In4AlN5 in R3m; MACE-MPA-0 (machine-learned potential); formation enthalpy: -0.18 eV atom⁻¹
Ca4GeBr4 in P-43m; PBEsol; formation enthalpy: -1.42 eV atom⁻¹
Zn2SnSiO6 in P2_1/c; LAK (remark: doubtful: it includes the strain energy of another functional's geometry); formation enthalpy: -2.05 eV atom⁻¹
Ti3TaO8 in P2/m; PBE; formation enthalpy: -2.97 eV atom⁻¹